crystal; case; functional; remark; lower limit of log10 of the uptake rate on oxidised TiN over that on SiO2 at 150 °C; lower limit of log10 of the uptake rate on oxidised TiN over that on SiO2 at 250 °C; lower limit of log10 of the uptake rate on oxidised TiN over that on SiO2 at 350 °C; upper estimate of the log10 relative uptake rate, surface-oxidized TiN versus SiO2, at 150 °C; upper estimate of the log10 relative uptake rate, surface-oxidized TiN versus SiO2, at 250 °C; upper estimate of the log10 relative uptake rate, surface-oxidized TiN versus SiO2, at 350 °C
TiN(111) with a full O layer on the sites of the next N layer and one third of the O terminated by H, versus amorphous SiO2 (4.1 OH/nm²); "initial uptake of tricarbonyl(trimethylenemethane)ruthenium after the inhibitor trimethoxy(propyl)silane (100 Pa; a full layer wherever it stays), precursor at 10 Pa"; transition-state theory on optB88-vdW//r2SCAN+rVV10 (no better than guessing on published processes); "r2SCAN+rVV10 missed its lab check on sticking probabilities; first steps on ideal surfaces, not a film's selectivity; one patch of a glass that a learned potential made; the limits are for a further step that takes 1 s or no time; the reference surface relaxed to a lower form; the slab has a lower form; this approach missed its lab check on selectivity"; -15.0; -0.6; -0.3; -11.2; 2.5; 2.3